Calculated properties

We ran r2SCAN+U on VCrSr₂O₆ (Fm3̄m) (at 600 K) and found that its median MFP of heat-carrying phonons is 3.6 nm, its median speed of heat-carrying phonons is 4.1 km s⁻¹ and its median lifetime of heat-carrying phonons is 1.5 ps.
We ran r²SCAN on CaZrV2O8 (I-4m2) (at 600 K) and found that its median MFP of heat-carrying phonons is 6.3 nm, its median speed of heat-carrying phonons is 3.4 km s⁻¹ and its median lifetime of heat-carrying phonons is 1.4 ps.